Calculated properties

Formula, Space group, System, Theory, Remark, Atomic volume [Å³/atom]
Y2In2GaN5, R-3m, -2.25% biaxial strain in the (10-10) plane, r2SCANh, -, 12.3
triclinic ZrSnI4Cl2, P-1, -, CAM-B3LYP, -, 40.5
AgAlGeO4, I-4, -, MACE-MPA-0 (machine-learned potential), -, 15.1
monoclinic AlTaSeCl4, C2, -, r2SCAN+SOC, -, 30.0
Pb3Si5, Pmm2, -, HSE12s, -, 26.4
triclinic I2Br, P1, -, PBEsol+D3(BJ), doubtful: it relaxed to a cell whose proportions differ from the given one's by over 8%, 35.8
rhombohedral ordered Cd0.75Hg0.25Te, R3m, -, Stillinger-Weber (force field), -, 33.9
tetragonal scheelite NbLuO4, -, -, WC, -, 11.7